Calculated properties

wurtzite gallium nitride, substitutional Ca on the Ga site next to substitutional In on the Ga site, charge +1, spin 1, about Cs symmetry, nucleus: Ga with 4 N at 1.92 to 1.96 Å, 1.96 Å from the atom with the most spin, mean of 2 alike | PBEsol on HSE06 geometries (remark: the isotropic part lacks core polarization) | A_iso(⁶⁹Ga) -28.8 MHz | dipolar hyperfine coupling T(⁶⁹Ga) (A∥ = A_iso + 2T) 1.08 MHz
monoclinic gallium oxide, substitutional Be on the Ga site next to substitutional In on the Ga site, charge 0, spin 1/2, on the Ga site with 4 O at a mean 1.84 Å and the Ga site with 6 O at a mean 2.00 Å, about C1 symmetry, nucleus: Ga with 6 O at 1.91 to 2.10 Å, 2.1 Å from the atom with the most spin | HSE06 (remark: the isotropic part lacks core polarization) | A_iso(⁶⁹Ga) -43.6 MHz | dipolar hyperfine coupling T(⁶⁹Ga) (A∥ = A_iso + 2T) -0.53 MHz